Simulation summary

DFT (PBEsol) run on orthorhombic PtNiZn2 (Pmmm), (1 1 0)-oriented surface, 10.7 Å thick film finished: calculated band gap Eg = 0.00 eV